First-principles data

gaseous ZrCl2(OSiMe3) (name: dichloro(trimethylsiloxo)zirconium) was studied in ωB97M-V//ωB97X-D3(BJ) (remark: not checked against measurements), where its adiabatic ionisation potential (AIP) for forming the rearranged cation equals 6.68 eV. Within HSE06 ΔSCF on r2SCAN geometries, a sulfur dopant on an oxygen site in monoclinic hafnium(IV) oxide (charge +2, on the O site with 3 Hf at 2.04 to 2.14 Å, atom: Hf with 6 O at 2.02 to 2.27 Å and 1 S at 2.49 Å, 2.3 Å from the defect) (remark: such values missed their lab check, which had only other elements; the frozen core may make Hf's shifts 10 to 20% too large) is found to have a ΔBE(Hf 4f) vs. defect-free bulk of 0.44 eV. An N atom (in C7H12HfN; bonded to 2 C and Hf; accepting an H bond from O) of the adsorbed product of the step O-Hf(C5H5)(NMe2)2* + H2 → O-HfH(C5H5)(NMe2)* + HNMe2 (earlier: HfCp(NMe2)3 binds at O-H and loses NMe2 as HNMe2) on α-cristobalite SiO2(101) with 4.9 single silanols per nm² (coverage 0.61 per nm²) was studied in HSE06 ΔSCF on r2SCAN+rVV10 geometries (remark: its lab check passed, but had no case like this; the product may have lower forms), where its E_B(N 1s) (adsorbate-free surface E_vac = 0, calibrated to one experimental line) equals 403.77 eV. Ca-substituted perovskite SrTiO₃ (4 Ca on Sr sites per 8 formula units) (one quasi-random cell, (001) film at -3% biaxial strain, space group P42mc, pseudocubic axes a ≤ b) was studied in PBEsol (remark: not checked against measurements; the perovskite cell's tilts and polarity may come from its cation order; for one orientation of the dopants; the cell is polar, so this may be a frozen ferroelectric's response; omits the quantum motion that keeps real SrTiO3 non-polar; includes local shifts around the defects), where its formal-charge ionic polarization equals 48.3 μC/cm2. gaseous La(dmae)3 (dmae: 2-dimethylaminoethoxo) was studied in PBE0-D3(BJ), where its shortest La–O bond distance between the central atom and a ligand equals 2.248 Å, its upper end of the range of central La to ligand O distances equals 2.261 Å, its shortest La–N bond distance between the central atom and a ligand equals 2.710 Å, its upper end of the range of central La to ligand N distances equals 2.829 Å, its intrinsic atomic orbital charge on the central La equals 1.19 e and its net atomic charge of the central lanthanum atom by Bader partitioning equals 2.16 e. hydrogen at an interstitial site near the junction of monoclinic-phase HfO₂(001) and amorphous SiO₂ (1.6 Å inside a-SiO₂ from interface 1, coordinated by 1 O (q = +1) or 1 Si (q = -1)) was studied in r2SCAN (remark: one site in one model; includes a wider rearrangement of the stack; the same calculation in HSE06 missed its lab check), where its E(+1/-1) − E_v, m-HfO₂ equals 3.46 eV. Within harmonic transition-state theory on optB88-vdW//rev-vdW-DF2, the reaction Hacac* → acac* + H* on Mo(111) (Hacac: acetylacetone (enol), acac: acetylacetonate) (remark: the same calculation in rev-vdW-DF2 missed its lab check on barriers) is found to have a log10(k_f/s⁻¹) at 200 °C of 9.3, a log10(k_f/s⁻¹) at 300 °C of 10.0, a log10(k_f/s⁻¹) at 400 °C of 10.6, a log₁₀(k_−1/s⁻¹), reverse step, per site with θ = 1 for each reacting adsorbate, T = 300 °C of -0.8 and a log10 of the reaction probability per gas-surface collision at 300 °C of 0.0. Within rev-vdW-DF2, adsorbed CH₃CH₂C on silicon-terminated MoSi₂(101̄1) (hexagonal polymorph) is found to have a shortest C-Si distance (adsorbate C, surface Si) of 1.93 Å, a shortest C-Mo distance (adsorbate C, surface Mo) of 2.64 Å, a d_C–C of the adsorbed species of 1.53 Å and a C–H bond length in the adsorbate of 1.10 Å. Within HSE06 on r2SCAN geometries, InAs (F-43m) with C on 3.7% of the In sites (6.6×10²⁰ cm⁻³) (periodic array of neutral dopants, at the undoped r2SCAN+rVV10 lattice, no spin-orbit coupling) (remark: not checked against measurements; its carriers are neither clearly free nor bound; the conduction band edge is ill-defined) is found to have an energy shift on doping of the lowest component of the split conduction band minimum of -0.737 eV, a spectral weight of the lowest CBM-derived level of 51 %, a change in energy on doping of the second-lowest level arising from the conduction band edge splitting of 0.557 eV and a spectral weight of the second-lowest level of the split conduction band edge of 44 %. Within PBEsol + dilute-defect thermodynamics, dinickel silicide (Ni₂Si) [Pnma] (0.2 atomic percent excess silicon) (remark: the same calculation in r2SCAN missed its lab check on diffusion in compounds) is found to have a Q_eff for Ni vacancy-mediated diffusion, ∥ b, 300 °C (E_f + E_m) of 1.16 eV, a Q_eff for Si vacancy-mediated diffusion, ∥ b, 300 °C (E_f + E_m) of 4.66 eV, a Q_eff ∥ b (300 °C, Ni antisite-vacancy pair, formation + migration) of 7.03 eV, a Q_eff ∥ b (300 °C, Si antisite-vacancy pair, formation + migration) of 1.26 eV, a sum of effective formation and migration energies for Ni interstitial diffusion along b at 300 °C of 4.42 eV and a sum of effective formation and migration energies for Si interstitial diffusion along b at 300 °C of 3.53 eV. Within rev-vdW-DF2, lone Mo atom on a substrate-free pristine 1H-NbS₂ single layer (at the top of the penetration barrier) is found to have a sheet deformation energy of 5.46 eV. polar orthorhombic (Pca21) ZrO2 with Ba on 3.12% of the cation sites and compensating vacancies on 1.56% of the O sites ((111) film at -3% biaxial strain, one quasi-random Zr31BaO63 cell, lowest unconstrained path found for polarization reversal in 32 formula units) was studied in r2SCAN+rVV10, where its transition-state volume per cation equals 33.05 Å3 and its theoretical band gap (at the transition state) equals 4.15 eV. the gas-phase dissociative electron attachment e⁻ + Zn(OiPr)2 → Zn(OiPr) + OiPr⁻ was studied in r2SCAN-D4//ωB97X-D3(BJ) (remark: not checked against measurements), where its minimum energy thermochemically required for the reaction at 0 K equals 1.81 eV. Within transition-state theory on r2SCAN+rVV10, the reaction O-H* + HfCp(OMe)3 → O-Hf(C5H5)(OMe)2* + MeOH (HfCp(OMe)3 = (cyclopentadienyl)trimethoxohafnium) on wz-CoO(0001) with 5.7 bridging OH nm⁻², as a model of the native oxide on cobalt (1.40 nm² slab cell, gas phase at 10 Pa) (remark: this method missed its lab check on sticking probabilities) is found to have a log10(k_rev/s⁻¹) at 250 °C of 12.4 and a decadic logarithm of the reaction probability per incident molecule at 250 °C of 0.0. An O atom (bonded to 1 In and 3 Zn; 3.25 Å from the defect) at interstitial H (charge -1; as a hydroxyl; nearest metals Ga at 2.3 Å, In at 2.7 Å, In at 2.7 Å, Zn at 3.1 Å and In at 3.2 Å) in amorphous indium gallium zinc oxide with an atomic ratio of In:Ga:Zn = 3:1:2 was studied in HSE06 on r2SCAN geometries (remark: such values missed their lab check; a learned potential made the glass; metals trap two of the electrons, and in HSE06 such forms are almost never as stable as charge +1; includes a lasting rearrangement of the glass), where its ¹⁷O NMR quadrupolar coupling parameter C_Q equals 2.81 MHz. La-doped tetragonal (P42/nmc) ZrO₂ with La on 12.5% of cation sites and compensating vacancies on 3.12% of O sites (on a (001) polar-phase template at -2% epitaxial strain, in its own energetically favored orientation, one Zr₂₈La₄O₆₂ quasirandom configuration) was studied in LDA (remark: not checked against measurements), where its theoretical band gap (counting any defect levels) equals 3.82 eV. A Zn atom (bonded to 4 O; 3.89 Å from the defect) at an O vacancy holding one H (charge +1; as H on metal; the missing O was bonded to 2 In and 1 Zn; nearest metals In at 1.9 Å, Zn at 2.3 Å, In at 2.6 Å, Ga at 2.9 Å and Ga at 3.3 Å) in amorphous indium gallium zinc oxide with an atomic ratio of In:Ga:Zn = 3:2:1 was studied in HSE06 on r2SCAN geometries (remark: such values missed their lab check; a learned potential made the glass; includes a lasting rearrangement of the glass), where its ⁶⁷Zn C_Q equals 23.8 MHz. Within DLPNO-CCSD(T)/CBS//B3LYP-D4 plus ωB97M-V/SMD solvation, the aqueous reaction in which the HO₂⁻ anion oxidizes the germanium–silicon bond of the SiGe model cluster Ge(SiH₃)(OH)₂-SiH₃ (no further explicit waters, etchant at 1 mol/L, an alternative to the lowest path found, multistep oxidation) (remark: this method missed its lab check; with so few waters the separated reactants lie too high, so the etchant seems too reactive; ωB97M-V's barriers for Ge and SiGe are far above those from measured etch rates) is found to have a maximum Gibbs energy rise from the reactants or any minimum to a later transition state at 25 °C of 27.7 kJ mol⁻¹. Within HSE06, an iron dopant on a hafnium site in ordered Hf₀.₅Zr₀.₅O₂ [Pc] (polar orthorhombic phase, Hf and Zr in alternate (001) planes, charge 0, spin 3, about C1 symmetry, nucleus: Zr with 7 O at 2.02 to 2.29 Å, 3.69 Å from the atom with the most spin) (remark: hardly checked against measurements for such a metal; a lower, rearranged state exists; the isotropic part is numerically unsure by about 3 MHz; the isotropic part lacks core polarization) is found to have a ⁹¹Zr isotropic hyperfine coupling constant of -1.48 MHz. the aqueous reaction in which the HO₂⁻ anion oxidizes the germanium–silicon bond of the SiGe model cluster GeHF₂-SiH₃ (reactants plus 3 explicit H2O, etchant conc. 1 M, multistep oxidative route) was studied in PBE0-D3(BJ)/SMD//B3LYP-D4 (remark: this method missed its lab check), where its ΔG_RC relative to isolated reactants (T = 25 °C) equals 19.0 kJ mol⁻¹, its G_rel of the 1st intermediate (adduct, T = 25 °C, referenced to separated reactants) equals -24.3 kJ mol⁻¹, its Gibbs energy of the second transition state relative to the separated reactants (Si-O forms, Ge-Si breaks and Ge-O breaks, 25 °C) equals 19.2 kJ/mol, its free-energy change at 25 °C from the separated reactants to the second intermediate (in which the bond is broken and the site left vacant) equals -39.5 kJ mol⁻¹, its Gibbs energy of the third transition state relative to the separated reactants (Ge-O forms and O-O breaks, 25 °C) equals 0.1 kJ/mol and its ΔG_PC relative to isolated reactants (T = 25 °C) equals -483.6 kJ mol⁻¹. A hydrogen dopant on an arsenic site in aluminium arsenide (AlAs) (charge state +2, off-center H, free-carrier scattering neglected, defect concentration 1×10²⁰ cm⁻³) was studied in HSE06 (partly with r2SCAN force constants) + T-matrix and Boltzmann transport (remark: the same calculation in r2SCAN missed its lab check on dopants that give free carriers), where its avg. phonon-defect scattering rate (ΔM only, f = 0.5 THz) equals 0.015 ns⁻¹, its avg. phonon-defect scattering rate (ΔM only, f = 1 THz) equals 0.23 ns⁻¹, its avg. phonon-defect scattering rate (ΔM only, f = 1.5 THz) equals 1.2 ns⁻¹, its avg. phonon-defect scattering rate (ΔM only, f = 2 THz) equals 3.8 ns⁻¹, its avg. phonon-defect scattering rate (ΔM only, f = 3 THz) equals 23 ns⁻¹ and its avg. phonon-defect scattering rate (ΔM only, f = 4 THz) equals 71 ns⁻¹. A C atom (bonded to 3 H and N; one of 9 alike) of intact adsorbed Ta(NMe2)5 on clean Rh(111) (1.01 nm⁻² coverage) was studied in r2SCAN ΔSCF on r2SCAN+rVV10 geometries (remark: not checked against measurements; at best metastable, as a reacted form is lower; the hole is probably overscreened in this small cell; a charge-transfer final state, so the main line may lie higher), where its C 1s core-electron binding energy shift ΔCEBE relative to C with 3 H and N as bonded neighbours in Ta(NMe2)5 vapour, after adding the work function of the surface without the adsorbate equals 0.18 eV and its final-state (screening) part of the C 1s shift (relative to C bonded to 3 H and N in gaseous Ta(NMe2)5, after adding the adsorbate-free surface's work function) equals -1.60 eV. Within LAK on r2SCAN geometries, an O atom (neighbours Zn at 2.09 Å (which has 4 O), In at 2.10 Å (4 O), In at 2.29 Å (6 O), In at 2.34 Å (6 O); H at 2.17 Å; 2.17 Å from the defect) at interstitial H (charge 0; as H on metal; nearest metals Zn at 1.7 Å, In at 2.1 Å, In at 2.7 Å, In at 3.1 Å and Ga at 3.3 Å) in amorphous-phase InGaZnO₄ (remark: a learned potential made the glass; the structure isn't a minimum in HSE06; this form is never the stable one in HSE06) is found to have a N_s↑ − N_s↓ in the atom's PAW sphere of 0.008 electrons and a p-electron spin moment of the atom within its PAW sphere of 0.178 electrons. CH₃NH on the Ni/Si-terminated NiSi(010) surface (b < a < c setting) was studied in rev-vdW-DF2, where its net adsorbate charge (Bader partitioning of the electron density) equals -0.75 e, its adsorption-induced work function change at a coverage of one adsorbate per 1.16 nm² equals -0.62 eV and its highest harmonic wavenumber of the adsorbate equals 3235 cm⁻¹. Within r2SCAN, interstitial hydrogen in amorphous indium zinc oxide (In:Zn = 1:5) (H attached to Zn (1.64 Å) and a second Zn (1.71 Å), 2.54 Å from the closest O, charge state q = -1) (remark: a learned potential made the glass; this method's wavenumbers just missed their lab check) is found to have a frequency of the highest harmonic H mode of 1654 cm⁻¹ and a Bader charge of the hydrogen atom of -0.42 e. Within ωB97M-V/SMD//B3LYP-D4 with no outer waters, [Ru(C₂H₈N₂)(H₂O)₄]2+ in water (octahedral, singlet, ligand bound by 2 amine N; ligand, in any protonation state: ethylenediamine) is found to have an ε_HOMO of -8.052 eV, an orbital energy of the possibly diffuse LUMO of 0.451 eV, a ΔG_solv (implicit solvent) of -840.2 kJ mol⁻¹ and an electric dipole moment with respect to the center of mass of 2.24 D. Within r2SCAN+rVV10, an isolated slab of 2 cation layers cleaved from bulk α-Al₂O₃ (corundum, R3̄c) along the (112̄0) plane (hkl relative to a 4.8 Å × 4.8 Å × 13.0 Å cell, unpassivated) (remark: not checked against measurements; it may have no barrier to the lower form; only metastable) is found to have an average net cation charge from Bader analysis in cation layer 1 from the surface, mean of both surfaces of 2.50 e. Within r2SCAN ΔSCF on HSE06 geometries, an N atom (bonded to 4 Ga at 1.92 to 1.95 Å; 1.7 Å into the GaN from the interface) in a stack of GaN(11̄00) with an overlayer of SiO₂ (remark: atoms' shifts narrowly missed their lab check; one small model of the interface) is found to have a core-level shift (CLS) of N 1s from its mean binding energy at interior sites of the GaN of 0.01 eV. a near-interfacial As DB site (backed by one In and two Ga) with hydrogen added to it in the Al₂O₃/In₀.₅Ga₀.₅As(110) heterostructure (1.0 Å inside In₀.₅Ga₀.₅As from its lower (110) interface with Al₂O₃ (interface 2)) was studied in HSE06 (remark: one site in one model; shallow levels aren't counted; a lower structure may be missing), where its sole stable charge state within the In₀.₅Ga₀.₅As band gap equals 0.00 e. tetragonal (P42/nmc) ZrO2 with Te on 6.25% of the cation sites (stress-free, one quasi-random Zr30Te2O64 cell) was studied in r2SCAN+rVV10, where its mean q_B(Te) equals 2.50 e, its mean q_B(Zr) equals 2.69 e and its mean q_B(O) equals -1.34 e. Within LAK on r2SCAN geometries, an In atom (bonded to 5 O at 2.07 to 2.26 Å) in amorphous indium gallium zinc oxide with an atomic ratio of In:Ga:Zn = 4:1:1 (defect-free, melt-quenched sample 4) (remark: such values missed their lab check, which had only other elements; a learned potential made the glass) is found to have a C_Q(¹¹⁵In) of -192 MHz. Within r2SCAN, Ga_i in amorphous Si₂N₂O (net charge +2, mean of per-cell minimum-energy sites) (remark: this method missed its lab check; a learned potential made the glass; the guest binds to a flaw of the glass in some cells) is found to have a nearest-neighbor distance of Ga of 1.91 Å.